{"formula": "quartz (silica)", "sg": "P3_221", "case": "Al_Si-C_Si, charge 0, spin 1/2, about C1 symmetry, nucleus: O with 2 Si at 1.61 to 1.62 Å, 2.53 Å from the atom with the most spin", "xc": "HSE06", "smallest-magnitude principal value of the ¹⁷O hyperfine tensor [MHz]": -6.77, "¹⁷O HFC principal value Aii (second largest in magnitude) [MHz]": -6.97, "¹⁷O principal hyperfine coupling constant (largest in magnitude) [MHz]": -30.7, "core-polarization contribution to the ¹⁷O isotropic hyperfine coupling constant [MHz]": 6.12}
{"formula": "InGaZnO4", "sg": "P2/m", "case": "Al on Zn's site next to N on O's site, Ga and Zn ordered in rows, charge +1, spin 1/2, on the O site with 2 Ga and 2 Zn at a mean 2.03 Å, about Cs symmetry, nucleus: O with 2 Ga at 1.89 to 2.17 Å and 2 Zn at 1.96 to 1.99 Å, 2.81 Å from the atom with the most spin, mean of 2 alike", "xc": "HSE06", "smallest-magnitude principal value of the ¹⁷O hyperfine tensor [MHz]": -5.66, "¹⁷O HFC principal value Aii (second largest in magnitude) [MHz]": -5.87, "¹⁷O principal hyperfine coupling constant (largest in magnitude) [MHz]": -21.4, "core-polarization contribution to the ¹⁷O isotropic hyperfine coupling constant [MHz]": 3.96}
{"formula": "hexagonal La2O3", "sg": "P-3m1", "case": "vacancy of O, charge -2, spin 1, on the O site with 4 La at a mean 2.39 Å, about C3v symmetry, nucleus: O with 4 La at 2.31 to 2.44 Å, 2.42 Å from the atom with the most spin, mean of 3 alike", "xc": "HSE06", "smallest-magnitude principal value of the ¹⁷O hyperfine tensor [MHz]": -1.34, "¹⁷O HFC principal value Aii (second largest in magnitude) [MHz]": 1.76, "¹⁷O principal hyperfine coupling constant (largest in magnitude) [MHz]": -5.00, "core-polarization contribution to the ¹⁷O isotropic hyperfine coupling constant [MHz]": 2.00}
{"formula": "m-hafnium oxide", "case": "point defect Sc_Hf, charge 0, spin 1/2, about C1 symmetry, nucleus: O with 2 Hf at 2.02 to 2.03 Å and 1 Sc at 2.14 Å, 2.75 Å from the atom with the most spin", "xc": "HSE06", "remark": "a lower, rearranged state exists", "smallest-magnitude principal value of the ¹⁷O hyperfine tensor [MHz]": 1.34, "¹⁷O HFC principal value Aii (second largest in magnitude) [MHz]": 1.63, "¹⁷O principal hyperfine coupling constant (largest in magnitude) [MHz]": -13.9, "core-polarization contribution to the ¹⁷O isotropic hyperfine coupling constant [MHz]": 4.19}